First-principles data

C11b WSi$_2$ with As substituted on Si sites at the (114)[1$\bar{1}$0] symmetric tilt grain boundary, areal solute density 1/0.82 nm⁻²
functional: PBEsol
remark: not checked against measurements
min E$_{seg}$ vs. substitutional solute in bulk WSi$_2$ (E$_{seg}$ < 0: segregation favored): -0.60 eV